Calculated properties

At the HSE06 hybrid DFT level, ScCuO$_{2}$ in #113 shows an E$_{f}$ of -2.3 eV per atom.